Computed values

## ScInGa2N4 (C2/m), neutral Ga vacancy, 32-atom cell
PBEsol results
remark: doubtful: the moment doesn't fit the electron count, so bands are partly filled on this k-mesh
net spin moment of the cell: 1.495 μB
largest spin moment on one atom: 0.179 μB

## Zn$_{2}$CrAl$_{3}$O$_{8}$ (R$\bar{3}$m), neutral $\mathrm{V_{Zn}}$, supercell size: 28 atoms
TASK results
net spin moment of the cell: 4 μB
largest spin moment on one atom: 2.506 μB

## LiSrCuF$_{6}$ (P312), $\mathrm{O_{F}}$, 1/18 substitution
PBEsol results
net spin moment of the cell: 7 μB
largest spin moment on one atom: 1.129 μB

## Sr$_{2}$LaTaO$_{6}$ (P2$_{1}$/c), $\mathrm{Ba_{La}}$, 1/4 substitution
PBEsol results
net spin moment of the cell: 1 μB
largest spin moment on one atom: 0.122 μB

## CaTlTeI, $\mathrm{S_{I}}$ in a sheet, 1/9 substitution
r²SCAN+D3(BJ) results
net spin moment of the cell: 1 μB
largest spin moment on one atom: 0.462 μB

## beta-BiTaO$_{4}$, $\mathrm{Mo_{Bi}}$ (site 2 of 2), 1/4 substitution
AM05 results
net spin moment of the cell: 3 μB
largest spin moment on one atom: 2.389 μB

## tetragonal BaWO$_{4}$, $\mathrm{Cu_{W}}$, 1/4 substitution
r²SCAN+rVV10 results
net spin moment of the cell: 5 μB
largest spin moment on one atom: 1.109 μB

## In$_{3}$Ga$_{2}$AlN$_{6}$ (R3), $\mathrm{Pb_{Ga}}$ (site 1 of 2), 1/4 substitution
SCAN+rVV10 results
net spin moment of the cell: 0.906 μB
largest spin moment on one atom: 0.179 μB

## rhombohedral Ba2LaRuO6 (R-3), point defect Co_i^{0}, 30-atom cell
BEEF-vdW results
remark: not the ground state
net spin moment of the cell: 8 μB
largest spin moment on one atom: 1.783 μB

## Mn$_{2}$CoAl (F$\bar{4}$3m), $\mathrm{Sb_{Al}}$, Sb doping level: 25%
SCAN results
net spin moment of the cell: 34 μB
largest spin moment on one atom: 3.679 μB

## In3Al3P2As4 (P3m1), Ge substituting for P (next to 4 Al), 1 in 6
BEEF-vdW results
remark: doubtful: the moment doesn't fit the electron count, so bands are partly filled on this k-mesh
net spin moment of the cell: 0.551 μB
largest spin moment on one atom: 0.077 μB

## BeTe (F$\bar{4}$3m), $\mathrm{Pt_{Be}}$, 1/16 substitution
PBEsol+SOC results
remark: doubtful: the moment doesn't fit the electron count, so bands are partly filled on this k-mesh
net spin moment of the cell: 0.811 μB
largest spin moment on one atom: 0.259 μB
largest orbital moment on one atom, in size: 0.046 μB

## KNaPtTe$_{2}$ (Cmc2$_{1}$), $\mathrm{Br_{Te}}$ (7-fold site), 1/12 substitution
r²SCAN results
net spin moment of the cell: 1 μB
largest spin moment on one atom: 0.215 μB

## wurtzite InP (P6$_{3}$mc), $\mathrm{Ta_{In}}$, 1/18 substitution
SOGGA results
remark: doubtful: the moment doesn't fit the electron count, so bands are partly filled on this k-mesh
net spin moment of the cell: 1.75 μB
largest spin moment on one atom: 0.876 μB

## TiHf$_{2}$NbO$_{8}$ (Cmm2), neutral $\mathrm{V_{Hf}}$ (site 1 of 2), supercell size: 24 atoms
r²SCAN results
remark: doubtful
net spin moment of the cell: 1.994 μB
largest spin moment on one atom: 0.757 μB

## GaAl$_{5}$P$_{6}$ (P$\bar{4}$m2), neutral $\mathrm{V_{P}}$ (site 2 of 3), supercell size: 48 atoms
PBEsol results
remark: doubtful
net spin moment of the cell: 1 μB

## Cs$_{2}$ZnSi (Cmcm), neutral $\mathrm{V_{Si}}$, supercell size: 32 atoms
LDA results
net spin moment of the cell: 0.000 μB
largest spin moment on one atom: 0.000 μB

## Ca$_{2}$FeSbO$_{6}$ (P2$_{1}$/c), neutral $\mathrm{V_{Fe}}$, supercell size: 40 atoms
r²SCAN results
remark: not the ground state
net spin moment of the cell: 12 μB
largest spin moment on one atom: 4.039 μB

## ordered AlP$_{0.25}$As$_{0.75}$ (P$\bar{4}$m2), $\mathrm{Ge_{P}}$, 1/4 substitution
TASK results
remark: doubtful
net spin moment of the cell: 0.333 μB
largest spin moment on one atom: 0.050 μB

## Sr$_{3}$NiPtO$_{6}$ (R$\bar{3}$c), neutral $\mathrm{V_{Sr}}$, supercell size: 44 atoms
r²SCAN+rVV10 results
net spin moment of the cell: 10 μB
largest spin moment on one atom: 1.866 μB

## In$_{7}$GaP$_{5}$As$_{3}$ (P3m1), neutral $\mathrm{V_{P}}$ (site 2 of 5), supercell size: 48 atoms
r²SCAN+rVV10 results
remark: doubtful: the moment doesn't fit the electron count, so bands are partly filled on this k-mesh
net spin moment of the cell: 0.875 μB
largest spin moment on one atom: 0.080 μB

## ε-FeSi, $\mathrm{Ni_{Si}}$, 1/16 substitution
PBEsol results
remark: doubtful: the moment doesn't fit the electron count, so bands are partly filled on this k-mesh
net spin moment of the cell: 5.575 μB
largest spin moment on one atom: 0.846 μB

## ordered InCl$_{0.25}$I$_{0.75}$ (Cmmm), $\mathrm{Cd_{In}}$ (next to 1 Cl and 5 I), 1/16 substitution
r²SCAN results
net spin moment of the cell: 1 μB
largest spin moment on one atom: 0.332 μB

## InClBr$_{2}$ (P1), $\mathrm{Te_{Cl}}$ (site 2 of 2), 1/8 substitution
LDA results
net spin moment of the cell: 1 μB
largest spin moment on one atom: 0.902 μB